formula & space group & system & method & remark & result & measured \\
\hline
MgZn3S4 & Cm & (010) surface, 5.8 Å film & HISS & - & ionization potential 7.25 eV & - \\
keatite (SiO2) & P43212 & Al substituting for Si (site 1 of 2), 1 in 12 & HSEsol & - & theoretical largest gap near EF 6.545 eV; theoretical gap between the highest occupied and lowest unoccupied levels 0.169 eV; total magnetic moment per cell 1 μ_B; highest spin moment of any atom 0.174 μ_B & undoped SiO2 (phase not stated): band gap 9.0 eV (300 K) \\
NiPtHf2Si2 & R3m & - & DFT (PBEsol) & without LO-TO splitting & maximum zone-center phonon frequency (no LO-TO splitting) 315 cm⁻¹ & - \\
NiLiSO4F & P-1 & Pb at the Li position, 1 in 4 & DFT (PBEsol) & doubtful & total magnetic moment per cell 0.190 μ_B; highest spin moment of any atom 1.492 μ_B & - \\
PdK2H3Br & Amm2 & - & HSE06 hybrid DFT & - & V/N 19.9 Å³/atom & - \\
MgLa2CBi & P4/mmm & Cd at the Mg position, 1 in 6 & r2SCAN meta-GGA & - & a 5.348 angstrom; c-axis length 4.462 angstrom; mean distance between the dopant and its 2 nearest neighbours 2.301 angstrom; change in cell volume per atom 0.097 % & - \\
Co5Zr4Hf & P4/mmm & Ti at the Zr position (site 1 of 2), 1 in 16 & DFT (PBEsol) & - & a 3.136 angstrom; c-axis length 15.55 angstrom; mean distance between the dopant and its 8 nearest neighbours 2.622 angstrom; change in cell volume per atom -0.937 % & - \\
1T-VS2 & P-3m1 & - & HSE06+D3(BJ) & doubtful & theoretical band gap 0.38 eV & - \\
Ag3TeS3 & P2_1/m & neutral vacancy on the S sublattice (site 1 of 3), 28-atom cell & mBEEF & - & N(E) within ~0.4 eV of EF 0.287 states/eV per atom & - \\
SnNiZr4 & P4/mcc & neutral vacancy on the Ni sublattice, 24-atom cell & r2SCAN meta-GGA & - & avg. 1NN radial relaxation around the defect (+ outward, − inward) 0.027 angstrom; maximum change in position of a host atom 0.220 angstrom & - \\
Ag3PTe4 & Pmn2_1 & (100) surface, 8.7 Å film & BLYP & doubtful: it includes the strain energy of another functional's geometry & surface formation energy 0.03 J/m2 & - \\
α-RuI3 & R-3 & 2D sheet, 5 layers & r2SCAN+rVV10 & - & N(E) within ~0.2 eV of EF 1.102 states/eV per atom & - \\
Al3Co & Cmcm & neutral vacancy on the Co sublattice, 24-atom cell & vdW-DF-cx & - & N(E) within ~0.4 eV of EF 0.327 states/eV per atom & - \\
FeMg2O4 & I4_1/amd & neutral vacancy on the Fe sublattice, 28-atom cell & HSE06 hybrid DFT & - & N(E) within ~0.4 eV of EF 0.106 states/eV per atom; spin polarization around the Fermi energy 99.84 %; total magnetic moment per cell 8 μ_B; highest spin moment of any atom 3.534 μ_B & - \\
RhCo4Ru3 & Pmm2 & - & MACE-MPA-0 (machine-learned potential) & - & E_form 0.10 eV atom⁻¹ & - \\
HfCo2CSi & Cmcm & neutral C self-interstitial, 30-atom cell & r2SCAN+rVV10 & - & N(E) within ~0.4 eV of EF 0.615 states/eV per atom & - \\
TiHf3Se8 & P-3m1 & neutral Ti self-interstitial, 36-atom cell, from the pure elements & PET-OMAD-S+D3(BJ) (machine-learned potential) & - & ΔEf -1.53 eV & - \\
Sc4C3 & I-43d & - & r2SCAN-L & doubtful: it includes the strain energy of another functional's geometry & E_form -0.66 eV atom⁻¹ & - \\
Hf4MgN5 & - & thin film exposing the (001) face, about 9 Å thick ({100} on the underlying cubic axes), with Zn for the outermost Mg & rev-vdW-DF2 & - & theoretical band gap 0.00 eV & - \\
Rh6Fe2B & Fm-3m & (111) surface, 17.9 Å film & r2SCAN meta-GGA & - & work function 5.09 eV & - \\
Zr3C2O & C2/m & (010) surface, 4.9 Å film & AM05 & doubtful: it includes the strain energy of another functional's geometry & surface formation energy 2.56 J/m2 & - \\
YAg8 & I4/mmm & - & PET-MAD-S 1.6 (machine-learned potential) & - & shear modulus (VRH average) 26.27 GPa; E_Hill 71.40 GPa; elastic constant C11 123.5 GPa; elastic constant C12 51.45 GPa; elastic constant C13 74.78 GPa; elastic constant C33 113.0 GPa & - \\
Cd2SSe & I4_1/amd & (110) surface, 7.8 Å film & HSE06 hybrid DFT & - & theoretical minimum direct band gap 0.978 eV & - \\
TlSnCl3 & R3c & In substituting for Sn, 1 in 6 & DFT-LDA & doubtful: the moment doesn't fit the electron count, so bands are partly filled on this k-mesh & total magnetic moment per cell 0.556 μ_B; highest spin moment of any atom 0.258 μ_B & - \\
Ta2TiO6 & P42/mnm & (001) surface, 13.3 Å film & DFT (PBEsol) & - & magnetization M 0.04 μB per atom & - \\
rocksalt CrN & Fm-3m & In at the Cr position, 1 in 16 & HSE06 hybrid DFT & not the ground state & N(E) within ~0.4 eV of EF 0.013 states/eV per atom; highest spin moment of any atom 2.690 μ_B & - \\
alpha-AuTi & - & Pd at the Ti position, 1 in 16 & DFT (PBEsol) & - & N(E) within ~0.4 eV of EF 0.711 states/eV per atom & - \\
chalcopyrite CdSiAs2 & I-42d & - & HSE06 hybrid DFT & - & bulk modulus B0 70 GPa & - \\
Ti2TeSe6 & - & Po at the Te position in a sheet, 1 in 5 & HISS & - & theoretical largest gap near EF 1.282 eV; theoretical gap between the highest occupied and lowest unoccupied levels 1.282 eV & - \\
MnLiF4 & P2_1/c & (001) surface, 13.1 Å film & DFT (PBEsol) & - & surface formation energy 0.31 J/m2 & - \\
Ca3InN3 & P63/m & (0001) surface, 12.5 Å film & r2SCAN+SOC & - & ionization potential 4.07 eV & - \\
TiScO & P4/nmm & - & SevenNet-l3i5 (machine-learned potential) & doubtful: it relaxed to a cell whose proportions differ from the given one's by over 8% & elastic constant C44 52.01 GPa; VRH Poisson's ratio 0.378; longitudinal wave speed cL in a polycrystal 6.610 km s⁻¹; transverse acoustic velocity vT in polycrystalline form 2.928 km s⁻¹; elastic-constant Debye temperature TD 413.3 K & - \\